Computed values

Calculations on the (110) surface of SrCa2Au3 [P4/mmm] (7.7 Å film) with DFT-PBEsol (remark: doubtful) yield an average DOS within approximately ±0.2 eV of the Fermi level of 0.717 states/eV per atom.

Calculations on the point defect Y_La in La₃IrIn₃Sn₂ [P6̄2m] (11.1% Y doping) with DFT-r2SCAN yield a unit-cell edge length a of 7.757 angstrom, a unit cell dimension c of 4.587 angstrom, a mean distance between the dopant and its 11 nearest neighbours of 3.397 angstrom and a relative change in volume per atom of -1.123 %.

With HISS, we obtain for Sr₂Pd(100) surface [I4/mcm] (t_film = 7.4 Å) an E_vac − EF of 2.49 eV.

With DFT-HSE06, we obtain for Ba₂MgF₆(100) surface [I4/mmm] (t_film = 6.0 Å) an ionization potential (IP) of 9.17 eV.

Calculations on Ta₂VMn₃ [P6₃/mmc] with GAM (remark: doubtful) yield a magnetic moment per atom of 0.72 μB per atom.

Calculations on InGa₅N₅Sb [P3m1] with DFT-HSE06 yield an average DOS within approximately ±0.4 eV of the Fermi level of 0.075 states/eV per atom.

With DFT (LDA), we obtain for Fe12Ga2SiGe [I4/mmm] a calculated energy band gap of 0.00 eV.

Calculations on TiCu₂Al [P6₃/mmc] with EAM (force field) yield a single-crystal elastic constant C44 of 18.60 GPa, a Poisson's ratio from the Hill-averaged bulk and shear moduli of 0.388, a longitudinal sound velocity vl (polycrystalline) of 4.364 km/s, a polycrystalline shear wave velocity of 1.869 km/s and a Debye characteristic temperature from elastic data of 252.3 K.